{"formula": "SrSbS2I", "sg": "P21/m", "xc": "DFT-PBEsol", "E_f [eV per atom]": -1.15}
{"formula": "Mo1 N6 Ta1 W4", "sg": "#156", "case": "O_N (site 2 of 6), 1 of 24 replaced", "xc": "DFT-r2SCAN", "ΔE_sub [eV]": -1.72}
{"formula": "Au7Ag5", "sg": "C2/m", "xc": "DFT (LDA)", "electronic density of states near the Fermi level (within about 0.4 eV) [states/eV per atom]": 0.269}
{"formula": "BaZnO₂ (barium zincate)", "sg": "#63", "case": "V_Ba⁰, 32 atoms per supercell", "xc": "DFT-PBEsol", "remark": "doubtful", "total spin magnetic moment of the cell [μ_B]": 0.328, "largest local spin magnetic moment μ_spin [μ_B]": 0.055}